DFT results

crystal & space group & system & method & highest power factor over relaxation time (300 K) [×10¹⁰ W/(m K² s)] & highest power factor over relaxation time (600 K) [×10¹⁰ W/(m K² s)] & highest power factor over relaxation time (900 K) [×10¹⁰ W/(m K² s)] \\
\hline
monoclinic In$_2$Te$_2$S & No. 12 & hole carriers & HSE06 with spin–orbit coupling & 4.4 & 9.5 & 15 \\